1. 4H-SiC, Ge on the Si site adjacent to vanadium on the Si site, 4H polytype, charge +1, on the Si site with 4 C at 1.89 to 1.90 Å and the Si site with 4 C at 1.88 to 1.89 Å, atom: V with 4 C at 1.92 Å, part of the defect: DFT (r2SCAN) ground-state partial charge on vanadium from Bader analysis 1.66 e